Computed values

r2SCAN+rVV10 predicts that KBa2SrPOTe [Imm2] (element: Ba) has a lowest phonon frequency among zone-center optical and cell-doubling modes (dispersion-corrected r2SCAN) of 19 cm^-1.

r2SCAN+U gives MgNb3O5 [P-1] a total magnetic moment per atom of 0.00 μB/atom.

DFT-r2SCAN predicts that the LaNiSb(110) surface [F-43m] (no spin) has a surface formation energy of 0.98 J m⁻².

r2SCAN+rVV10 predicts that KLaCd2Te4 [P-3m1] has an E_f of -1.08 eV/atom.

DFT-r2SCAN gives the Ti2W3Re2Os(12-38) surface [R-3m] a surface formation energy of 3.54 J m⁻².

DFT-PBEsol predicts that MgTi2C [P63/mmc] has a total magnetic moment per atom of 0.00 μB/atom.

DFT-HSE06 gives AgCuAl2Te4 [I-42m] a mean atomic volume of 29.1 Å3/atom.

r2SCAN+U gives KCuFe(PO4)2 [P21/c] a total magnetic moment per atom of 0.00 μB/atom.

r2SCAN+U with independent particles and r2SCAN+U's gap predicts that AlCr6Rh3O24 [R3] has a polarization anisotropy of the absorption onset of 0.00 eV, an independent-particle electronic dielectric constant of 8.09, an α(589 nm) of 33.47 per μm and a theoretical maximum solar cell efficiency for a film 30 nm thick of 18.7 %.

AMSET without the carriers' screening of phonons (r2SCAN's bands fitted to HSE06's, with spin-orbit coupling) gives NbSeBr3 [P2/c] a S (AMSET, ne = 10¹⁹ cm⁻³, T = 600 K) of -470 uV/K, a polar optical phonon scattering rate of electrons in the pure crystal at 600 K of 374.7 per ps and a fraction of electron scattering due to polar phonons in the pure crystal at 600 K of 82 %.

DFT-HSE06 predicts that LiHoS2 [Fd-3m] (remark: 4f levels left out) has a calculated smallest direct band-gap energy Eg,dir of 2.81 eV.

r2SCAN+rVV10 predicts that Cd3Sn [Pm-3m] has an E_f of 0.08 eV/atom.